{"compound": "rhenium film strained to the in-plane lattice constant of bare cubic TaN(100)", "system": "3 monolayers", "method": "r²SCAN+rVV10", "remark": "includes a change of the substrate itself; a soft, vacancy-free slab, unlike the real crystal; the slab's layers can slide, which moves energies by 0.2 eV", "work function (WF) [eV]": 4.37, "min. distance, first deposited layer to substrate nitrogen atoms [Å]": 2.12, "atoms-in-molecules (AIM) charge per atom of the first layer [e]": -0.18, "magnitude of the topmost atomic layer's Hirshfeld magnetic moment per atom (spin only) [μ_B]": 0.00, "top-layer d-band center, εd − EF [eV]": -1.02}
{"compound": "an adlayer of atomic O on Si-terminated Mo3Si(110)", "system": "1.35 nm² cell", "method": "rev-vdW-DF2", "remark": "the surface itself rearranges", "work function at a coverage of 20.7 per nm² [eV]": 7.02, "average QTAIM (Bader) charge per adsorbate at 20.7 nm⁻² [e]": -1.32}
{"compound": "MoSi2 (moly disilicide)", "space_group": "I4/mmm", "system": "unsupported (001) film with a thickness of 1.95 nm, made, 15 atomic layers, both faces Si-terminated and cut 1.29 Å above the next Mo layer", "method": "PBEsol on rescaled r²SCAN geometries", "remark": "this method missed its lab check on elements' work functions", "WF [eV]": 4.50}
{"compound": "single Pb atom on freestanding graphene containing a V6 pore (one missing hexagon)", "system": "where it lands, in a periodic sheet of 66 atoms", "method": "r²SCAN+rVV10", "work function of the face carrying the atom [eV]": 4.34}
{"compound": "initially clean Al(110) after adsorption of 4.4 Br atoms per nm²", "system": "0.90 nm² cell", "method": "RPBE//r²SCAN+rVV10", "remark": "r2SCAN+rVV10 missed its lab check on level shifts", "φ [eV]": 4.82, "work function change relative to the unmodified surface [eV]": 0.79}
{"compound": "an adlayer of OH on Al-terminated θ-CuAl2(001)", "system": "1.46 nm² cell", "method": "rev-vdW-DF2", "remark": "the surface itself rearranges; lies above a mixture of thinner and denser layers in rev-vdW-DF2", "work function at a coverage of 5.5 per nm² [eV]": 3.45, "work function at a coverage of 8.2 per nm² [eV]": 3.09, "average QTAIM (Bader) charge per adsorbate at 8.2 nm⁻² [e]": -0.91}
{"compound": "initially bare Ru(0001), after adsorbing 5.3 S per nm²", "system": "0.76 nm² cell", "method": "r²SCAN+rVV10", "remark": "this method missed its lab check on level shifts", "φ [eV]": 5.47, "work function change relative to the unmodified surface [eV]": 0.39}
{"compound": "an adlayer of CH3C on Sc/Si-terminated ScSi(010) (axes c < a < b)", "system": "1.16 nm² cell", "method": "rev-vdW-DF2", "work function at a coverage of 3.4 per nm² [eV]": 2.94, "average QTAIM (Bader) charge per adsorbate at 3.4 nm⁻² [e]": -1.66, "work function at a coverage of 4.3 per nm² [eV]": 2.96, "average QTAIM (Bader) charge per adsorbate at 4.3 nm⁻² [e]": -1.71, "work function at a coverage of 5.2 per nm² [eV]": 3.04, "average QTAIM (Bader) charge per adsorbate at 5.2 nm⁻² [e]": -1.68}